Computed values

- Ag$_{5}$In$_{3}$O$_{4}$ (C2/m, No. 12): GGA-PBEsol average distance from the Ag site to its 2 nearest neighbors 2.088 Å
- InAg7O4 (C2/m): GGA-PBE average distance from the Ag site to its 2 nearest neighbors 2.099 Å